- InO9Sr3Ti2 [P-3m1]: HSE06 hybrid DFT highest O on-site moment magnitude within atom-centered spheres 0.19 Bohr magnetons
- Cl2NpO [Immm]: r²SCAN+rVV10 effective mass of electrons in the layer plane 8.2 mₑ, electron DOS mass mde 15 mₑ, conduction band effective density of states Nc at 300 K 1.5e+21 cm⁻³, energy offset of the next same-spin conduction band 0.10 eV, hole effective mass mp* 16 mₑ, hole effective mass parallel to the layers 18 mₑ
- LaO12Ti6 [Cm]: r²SCAN+U Vzz(La) 27.5 ×10²¹ V/m², (Vxx − Vyy)/Vzz at the La site 0.08, magnitude of e²qQ/h at the La site 137 MHz, highest-frequency La NQR line 29.3 MHz
- Co4Ga8Y [I4/mmm]: r2SCAN meta-GGA average Bader volume of Y 14.7 Å³, average Bader volume of Co 13.0 Å³, average Bader volume of Ga 14.7 Å³
- AgF6Fr [R-3m]: r2SCAN meta-GGA hole effective mass mh* in the (001) plane 10 mₑ, c-axis hole effective mass 2.8 mₑ
- AlBCaO4 [Ccc2]: r2SCAN meta-GGA Vzz(Ca) -2.91 ×10²¹ V/m², (Vxx − Vyy)/Vzz at the Ca site 0.98, magnitude of e²qQ/h at the Ca site 2.87 MHz, highest-frequency Ca NQR line 0.552 MHz, Vzz(Al) -1.63 ×10²¹ V/m², (Vxx − Vyy)/Vzz at the Al site 0.47
- Sc6Rh5Cu [Immm]: r2SCAN meta-GGA average Bader volume of Sc 10.3 Å³, average Bader volume of Rh 23.7 Å³, average Bader volume of Cu 19.0 Å³
- AuCaCuGa2 [I-4m2]: r2SCAN meta-GGA optical absorption per unit volume of a small spherical particle in water between 400 and 700 nm 32 μm²/μm³, optical absorption per unit volume of a small spherical particle in water between 700 and 1350 nm 4.4 μm²/μm³
- F12Mg3PaRb2 [R-3m]: r2SCAN meta-GGA nearest-neighbour bond length d(Mg–F) 1.95 Å, nearest-neighbour bond length d(Pa–F) 2.30 Å, nearest-neighbour bond length d(Rb–F) 2.76 Å
- Y3BSe6 [Cmc21]: r²SCAN+rVV10 me* 0.79 mₑ
- AlNi2Sc [P63/mmc]: r2SCAN meta-GGA formation enthalpy -0.5 eV per atom
- infinite-layer CaCuO2: r2SCAN meta-GGA energy separation to the next valence band of the same spin 0.94 eV